According to r²SCAN, Rh₂GaAl (space group P4/mmm) has a formation energy of -0.95 eV/atom.
At the r2SCAN+rVV10 level, CsCaBiCl₆ (space group P312) shows a field gradient Vzz (Cl) of 8.12 ×10²¹ V/m², a field gradient's asymmetry (Cl) of 0.38, a quadrupole coupling size (Cl) of 16.1 MHz and a highest NQR line (Cl) of 8.22 MHz.